First-principles data

amorphous Si3N4 surface with 4.3 F atoms and 4.3 NH groups per nm², reaction SiMe3(NMe2) → SiMe3* + NMe2* (opening one of the surface's Si-N bonds; SiMe3(NMe2) = (dimethylamino)trimethylsilane), 1.16 nm² supercell, gas pressure 10 Pa / transition-state theory on ωB97M-V//r2SCAN+rVV10 (remark: r2SCAN+rVV10 missed its lab check on sticking probabilities; its edge-sharing tetrahedra may be unusually reactive; one patch of a glass that a learned potential made; the saddle covers only part of the step; the slab has a lower form; with estimated vibrations) / Arrhenius activation energy E_a with the adsorbed state as initial state, T = 250 °C 1.06 eV / log10 of the first-order rate constant for reaction of the adsorbed species, in s⁻¹, at 250 °C 0.4 / log10(k_−1/s⁻¹) for the reverse step at 250 °C 2.7 / log10 of the forward turnover frequency in s⁻¹ at 250 °C, neglecting the reverse reaction -6.5
In-site-doped In2O3 (Ia-3) with [La]/([La] + [In]) = 3.12% (9.5×10²⁰ cm⁻³), neutral impurity under periodic boundary conditions, site surrounded by 6 O, site-symmetry group 2, cell held at the undoped r2SCAN lattice, without spin-orbit coupling / HSE06 on r2SCAN geometries (remark: not checked against measurements; another form is close in energy, and other methods may prefer it) / CB velocity ratio (doped/undoped, corrected for zone folding, at the E_F expected for 1 e⁻ per dopant) 0.99 / unfolded conduction-band spectral weight at the Fermi level expected for one electron per dopant 96 % / La character of the CB (at E_F for 1 e⁻ per dopant) 0.3 % / projected weight of the undoped conduction band on the atom to be replaced, at the level one electron per dopant would reach 1.6 %
supported Cu_3 cluster on bare c-TaN(100) with a distorted substrate, no reaction with the surface / r2SCAN+rVV10 (remark: this method missed its lab check; the slab's magnetism may be an artefact; a soft, vacancy-free slab, unlike the real crystal) / energy of the heaped or upright form less the flat-lying form 0.52 eV
freestanding (112)-oriented tetragonal ZrO2 (P42/nmc) thin film with a thickness of 8 cation layers, indexing cell: 3.6 × 3.6 × 5.2 Å, surface substitution: O → 2 F, count on each face: 3 per 37 Å² cell / r2SCAN+rVV10 (remark: not checked against measurements; it may have no barrier to the lower form; only metastable) / mean effective coordination number CN_eff for cation plane 1 from the top surface and its counterpart from the bottom surface 5.7 / mean effective coordination number CN_eff for cation plane 2 from the top surface and its counterpart from the bottom surface 6.8 / mean effective coordination number CN_eff for cation plane 3 from the top surface and its counterpart from the bottom surface 7.2 / mean effective coordination number CN_eff for cation plane 4 from the top surface and its counterpart from the bottom surface 6.1
surface reaction SiH2F_ads → SiH2_ads + F_ads on single-crystal Rh(211) / harmonic transition-state theory on r2SCAN+rVV10//rev-vdW-DF2 (remark: the same calculation in rev-vdW-DF2 missed its lab check on barriers; a bond is so stretched that an adsorbate may be little more than its pieces; only an estimate, as no saddle converged; the slab's lower magnetic state isn't used) / log10(k_f/s⁻¹) at 200 °C -0.4 / log10(k_f/s⁻¹) at 300 °C 1.8 / log10(k_f/s⁻¹) at 400 °C 3.4
180° polarization domain wall on (21-30) in wurtzite-structure AgI, kinked IDB*, kink spacing 2½ cells, migrating by kink motion, +3% biaxial strain perpendicular to the polar axis / LDA on r2SCAN+rVV10 geometries (remark: not checked against measurements) / domain wall energy density 27.8 mJ/m² / areal energy barrier for rigid domain-wall motion by one step 27.7 mJ/m²
near-interface Ga_Al in an a-Al2O3/a-InGaZn4O7 stack, 5.2 Å from interface 1 in a-Al2O3, coordinated by 4 O / HSE06 (remark: one site in one model; shallow levels aren't counted) / Fermi-level-independent charge state in the band gap of amorphous InGaZn4O7 0.00 e
reaction C2* → 2 C* on Al-terminated γ-TiAl(110) / r2SCAN+rVV10//rev-vdW-DF2 (remark: the same calculation in rev-vdW-DF2 missed its lab check; the saddle has no imaginary mode on a rigid slab; the surface itself rearranges; the barrier may be too low, as DFT didn't follow the whole path; the slab's lower magnetic state isn't used) / energy barrier for the surface reaction from the adsorbed initial state 1.01 eV
SiH2(NHtBu)2 adsorbed on amorphous Al2O3 with 7.2 F per nm², coverage 0.45 per nm², intact / r2SCAN+rVV10 (remark: one small patch, and a learned potential made the glass; the surface is metastable, as it has a lower form; a bond of the surface opens) / total Bader charge summed over the adsorbate atoms, net of nuclear charge 0.09 e / vacuum level shift ΔE_vac due to adsorption -0.66 eV
InGaZnO4 [P2/m], Al on Zn's site next to a vacancy of In, Ga and Zn ordered in rows, charge -1, spin 1/2, on the In site with 6 O at a mean 2.19 Å, about Cs symmetry, nucleus: Al with 4 O at 1.75 to 1.84 Å, part of the defect, 5.74 Å from the atom with the most spin / DD-PBE0 on HSE06 geometries (remark: the isotropic part lacks core polarization) / ²⁷Al Fermi contact coupling A_iso -0.01 MHz / axial part b of the aluminum-27 hyperfine interaction (A∥ = A_iso + 2b) 0.10 MHz
gadolinium–germanium co-doped tetragonal ZrO2 (P42/nmc), on 12.5% and 6.25% of cation sites respectively, with 3.12% of O sites vacant as compensation, zero stress, one Zr26Gd4Ge2O62 special quasirandom structure (SQS) / PBEsol (remark: the same calculation in r2SCAN+rVV10 missed its lab check; the tetragonal cell is distorted, and is tetragonal only on average) / average clamped static dielectric constant 33.0 / smallest principal static relative permittivity, strain-clamped 27.9 / intermediate principal static dielectric constant (strain-clamped) 31.9 / highest principal static k value at fixed strain 39.3
α-quartz SiO2, iridium dopant on a silicon site (Ir_Si), μ_tot(q = +1) = 2 μB, μ_tot(q = 0) = 3 μB, q = +1 in a metastable atomic configuration / HISS (remark: such barriers missed their lab check, and real ones can be far lower) / non-radiative hole-capture barrier by Marcus theory, starting from charge state 0 0.12 eV
lone aluminum adatom on Al(110) / r2SCAN+rVV10 / shortest distance to an Al atom at the most stable adsorption site 2.71 Å / height above the topmost atom of the clean surface at the most stable adsorption site 1.40 Å / net atomic charge from Bader analysis at the most stable site 0.00 e / adatom spin moment magnitude (Hirshfeld) at the preferred adsorption site 0.00 μ_B
SiMe3(NMe2) adsorbed on TiN(111), with a full layer of O in the places of the next N, molecularly adsorbed at 1.08 per nm² / rev-vdW-DF2 (remark: not checked against measurements; an idealized termination; a bond of the surface opens) / E_ad (negative values indicate attraction to the surface) -1.15 eV
CH2CHO/Ir(111) / r2SCAN+rVV10//rev-vdW-DF2 (remark: the same calculation in rev-vdW-DF2 missed its lab check) / E_form (ref. CH4(g), H2O(g), H2(g)) 1.94 eV
gas-phase dissociative electron attachment e⁻ + MoCp(CO)3 → MoCp(CO)2⁻ + CO / r2SCAN-D4//ωB97X-D3(BJ) (remark: not checked against measurements) / thermochemical onset at 0 K 0.65 eV
Si [Fd-3m], interstitial La at the 90° Shockley partial, Burgers vector 1/6⟨112⟩, line along ⟨110⟩, glide plane (111), core structure: glide set, with the double-period reconstruction, one defect per 15.4 Å of line / HSE06 on r2SCAN geometries (remark: the same calculation in r2SCAN missed its lab check) / defect–dislocation interaction energy, attraction counted as positive, Fermi energy 0.09 eV above the valence band edge 3.27 eV / defect–dislocation interaction energy, attraction counted as positive, Fermi energy 0.97 eV above the valence band edge 2.53 eV
CH2NH2* → CH2* + NH2* on Ru(10-11) / rev-vdW-DF2 / d_TS(C-N), breaking bond 1.89 Å / imaginary frequency of the transition state (magnitude, rigid slab) 555 cm-1 / Q_ads^TS (Bader, net) -0.37 e / change in forward activation energy on including zero-point energy -0.12 eV
Si3N4/Si(001), Si atom (bonded to 4 Si at 2.29 to 2.45 Å; 3.3 Å from the defect's centre; 2.6 Å into the Si from the interface) at an N dangling bond (backed by two Si) (charge -1; 0.3 Å into the amorphous Si3N4 from the interface) in a stack / HSE06 ΔSCF (remark: atoms' shifts narrowly missed their lab check; one small model of the interface; the frozen core made Si's shifts 12% too large in test molecules) / defect-induced shift in the Si 2p binding energy of the same atom -0.49 eV
bare TiN(100) vs. amorphous SiO2 (4.1 OH nm⁻²), initial uptake of tricarbonyl(trimethylenemethane)ruthenium after the inhibitor (tert-butyl)(dimethylamino)dimethylsilane (100 Pa; a layer with a one-molecule gap in each cell wherever it stays), P_prec = 10 Pa / transition-state theory on rev-vdW-DF2//r2SCAN+rVV10 (no better than guessing on published processes) (remark: this method missed its lab check on sticking probabilities; first steps on ideal surfaces, not a film's selectivity; one patch of a glass that a learned potential made; the limits are for a further step that takes 1 s or no time; the reference surface relaxed to a lower form; the slab has a lower form; this approach missed its lab check on selectivity; uptake on SiO2 is rough) / lower bound on log10 of the TiN(100):SiO2 uptake-rate ratio at 150 °C 7.8 / lower bound on log10 of the TiN(100):SiO2 uptake-rate ratio at 250 °C 4.0 / upper bound of the log10 uptake-rate ratio of TiN(100) to SiO2 at 150 °C 15.6 / upper bound of the log10 uptake-rate ratio of TiN(100) to SiO2 at 250 °C 14.9
hydrogenated amorphous silicon carbonitride (SiCN:H) with 39% H (modelled as Si36N22C28H54), reaction Si-H + H2 → Si-H + H2 of one molecule with one Si-H bond, at one 1.49 Å bond picked for a low transition state, with the attacked Si bonded to 1 H, 2 N and 1 C, and the leaving H to 1 Si, before the molecule comes / r2SCAN+rVV10 (remark: the glass is a bond-switching model) / Bader effective charge of the Si being attacked 2.89 e / Bader effective charge of the departing H atom -0.69 e
a-WO3 surface (4.1 OH nm⁻²) representing the native oxide of tungsten, reaction C2H3O2* + H2O → AcOH + OH* at a full inhibitor layer of acetic acid (bound by AcOH + OH* → C2H3O2* + H2O; 3.4 per nm²), 1.46 nm² periodic slab model / r2SCAN+rVV10 (remark: one patch of a glass that a learned potential made) / d_TS(H–O) of the bond formed in the reaction 1.40 Å / d_TS(O–W) of the bond formed in the reaction 2.05 Å / O–H separation at the saddle point for the bond that breaks 1.05 Å / O–W separation at the saddle point for the bond that breaks 2.66 Å / lower bound on the saddle-point imaginary frequency 196 cm-1 / ΔZPE‡ relative to the separated reactants 0.08 eV
indium zinc oxide (amorphous, 1 In per 1 Zn), O atom (bonded to 3 In and 1 Zn; 2.48 Å from the defect) at an O vacancy holding two H (charge 0; as two H on metals; the missing O was bonded to 4 In; nearest metals In at 2.1 Å, In at 2.1 Å, In at 2.3 Å, In at 2.5 Å and In at 3.5 Å) / LAK on r2SCAN geometries (remark: such values missed their lab check; a learned potential made the glass; includes a lasting rearrangement of the glass) / ¹⁷O C_Q 1.64 MHz
TaCl4⁻ + OCH2CF3 channel of dissociative attachment to TaCl4(OCH2CF3) in the gas phase / PBE0-D3(BJ)//ωB97X-D3(BJ) (remark: not checked against measurements; a ground state's spin is unsure) / thermochemical onset at 0 K 2.10 eV